Q: What does DFT (PBE) give for the (110) surface of AlCuCo in F4̄3m (film thickness 7.7 Å)?
A: The E_vac − E_F is 4.20 eV.

Q: What does revPBE give for a 2D form of Y₄C₄I₃Br (remark: doubtful)?
A: The E_vac − E_F is 4.25 eV.

Task: estimate the DFT (PBE) result for the (001) surface of Ruddlesden-Popper RuBa₂O₄ (film thickness 6.8 Å).
Answer: E_vac − E_F 1.92 eV

Task: estimate the DFT-LDA result for the (11-20) surface of WP in P-6m2 (8.0 Å film).
Answer: E_vac − E_F 4.95 eV